low quartz (silica), C_i defect, net spin 1 μB at charge +1 and 0 μB at charge 0
functional: HISS + one-dimensional multiphonon theory with HSE06 coupling
remark: one charge is never the lowest (negative U); the same atoms are lower as another defect; such values missed their lab check badly, and real capture can be far faster
direct multiphonon-emission cross section for valence-band hole capture at 300 K, q = 0: 1e-21 cm²

o-hafnium oxide [Pca21, orthorhombic], H_i defect, net spin 1 μB at charge 0 and 0 μB at charge -1, in a metastable form at charge 0
functional: HISS + one-dimensional multiphonon theory with HSE06 coupling
remark: one charge is never the lowest (negative U); such values missed their lab check badly, and real capture can be far faster
electron trapping cross-section at 300 K, direct multiphonon mechanism, trap charge 0 before capture: 4.7e-17 cm²

wurtzite gallium nitride, Ti_i defect, net spin 1 μB at charge +3 and 2 μB at charge +2
functional: r2SCAN + one-dimensional multiphonon theory with HSE06 coupling
remark: one vibration describes it poorly; from an extrapolated curve; the repulsion is overstated; such values missed their lab check badly, and real capture can be far faster
direct multiphonon-emission cross section for valence-band hole capture at 300 K, q = +2: 1.2e-22 cm²

bixbyite indium oxide [Ia-3, cubic], Cr_In defect, on the In site with 6 O neighbours at a mean 2.19 Å, net spin 2 μB at charge +1 and 3 μB at charge 0, in a metastable form at charge 0
functional: HISS + one-dimensional multiphonon theory with HSE06 coupling
remark: other routes probably dominate; such values missed their lab check badly, and real capture can be far faster
electron trapping cross-section at 300 K, direct multiphonon mechanism, trap charge +1 before capture: 4.9e-18 cm²

diamond cubic Si [Fd-3m], vacancy of Si, net spin 1 μB at charge -1 and 0 μB at charge -2
functional: r2SCAN + one-dimensional multiphonon theory with HSE06 coupling
remark: the spin is unsure; a lower electronic state was found; one vibration describes it poorly; such values missed their lab check badly, and real capture can be far faster
electron trapping cross-section at 300 K, direct multiphonon mechanism, trap charge -1 before capture: 9.1e-19 cm²

β-silicon nitride, Ag_Si defect, net spin 4 μB at charge +1 and 3 μB at charge 0
functional: HISS + one-dimensional multiphonon theory with HSE06 coupling
remark: the spin is unsure; a real capture probably passes through an excited state; such values missed their lab check badly, and real capture can be far faster
direct multiphonon-emission cross section for valence-band hole capture at 300 K, q = 0: 3.1e-15 cm²

4H-silicon carbide, Ti_i defect, net spin 2 μB at charge +2 and 3 μB at charge +1
functional: HISS + one-dimensional multiphonon theory with HSE06 coupling
remark: other routes probably dominate; depends on where the coupling is taken; such values missed their lab check badly, and real capture can be far faster
electron trapping cross-section at 300 K, direct multiphonon mechanism, trap charge +2 before capture: 1.4e-20 cm²

diamond-cubic germanium, Mn_i defect, net spin 5 μB at charge +2 and 4 μB at charge +1
functional: DD-r2SCAN + one-dimensional multiphonon theory with HSE06 coupling
remark: the carrier changes its orbital on the way; other routes probably dominate; such values missed their lab check badly, and real capture can be far faster
direct multiphonon-emission cross section for valence-band hole capture at 300 K, q = +1: 1.6e-18 cm²

zinc-blende SiGe [F-43m], Ta on Si's site, an ordered alloy, net spin 0 μB at charge +1 and 1 μB at charge 0, in a metastable form at charge +1
functional: DD-r2SCAN + one-dimensional multiphonon theory with HSE06 coupling
remark: other routes probably dominate; such values missed their lab check badly, and real capture can be far faster
direct multiphonon-emission cross section for valence-band hole capture at 300 K, q = 0: 1.1e-19 cm²

alpha-Al2O3 [R-3c], interstitial O, net spin 1 μB at charge -1 and 0 μB at charge -2
functional: HSE06 + one-dimensional multiphonon theory
remark: one charge is never the lowest (negative U); from an extrapolated curve; other routes probably dominate; depends on where the coupling is taken; such values missed their lab check badly, and real capture can be far faster
direct multiphonon-emission cross section for valence-band hole capture at 300 K, q = -2: 5.1e-15 cm²
direct multiphonon-emission cross section for valence-band hole capture at 150 K, q = -2: 6.2e-15 cm²
direct multiphonon-emission cross section for valence-band hole capture at 450 K, q = -2: 6.3e-15 cm²
nonradiative hole capture coefficient at 300 K, direct multiphonon emission, for a centre initially in charge state -2: 4.1e-08 cm³/s
thermal activation energy of σ_p near 300 K, hole capture by the defect in charge state -2: 0.01 eV

InGaZnO4 (IGZO) [P2/m, monoclinic], Ga_Zn–Va_O, with its cations ordered, on the O site with 3 In + 1 Zn neighbours at a mean 2.12 Å, net spin 1 μB at charge +2 and 0 μB at charge +1, in a metastable form at charge +1
functional: HSE06 + one-dimensional multiphonon theory
remark: one charge is never the lowest (negative U); the pair isn't bound at some charges; one vibration describes it poorly; such values missed their lab check badly, and real capture can be far faster
direct multiphonon-emission cross section for valence-band hole capture at 300 K, q = +1: 1.7e-21 cm²
direct multiphonon-emission cross section for valence-band hole capture at 150 K, q = +1: 7.8e-23 cm²
direct multiphonon-emission cross section for valence-band hole capture at 450 K, q = +1: 8.5e-21 cm²
nonradiative hole capture coefficient at 300 K, direct multiphonon emission, for a centre initially in charge state +1: 1.4e-14 cm³/s
thermal activation energy of σ_p near 300 K, hole capture by the defect in charge state +1: 0.11 eV

zinc-blende InP [F-43m], Ir on In's site, net spin 1 μB at charge +1 and 2 μB at charge 0
functional: HSE06 + one-dimensional multiphonon theory
remark: the spin is unsure; from an extrapolated curve; other routes probably dominate; such values missed their lab check badly, and real capture can be far faster
electron trapping cross-section at 300 K, direct multiphonon mechanism, trap charge +1 before capture: 2.5e-24 cm²
electron trapping cross-section at 450 K, direct multiphonon mechanism, trap charge +1 before capture: 2.2e-23 cm²
direct multiphonon rate coefficient for electron capture at T = 300 K into the defect with initial charge q = +1: 1e-16 cm³/s
activation energy of the electron capture cross-section near 300 K, charge state +1: 0.15 eV
direct multiphonon-emission cross section for valence-band hole capture at 300 K, q = 0: 3.4e-19 cm²
direct multiphonon-emission cross section for valence-band hole capture at 150 K, q = 0: 3.6e-21 cm²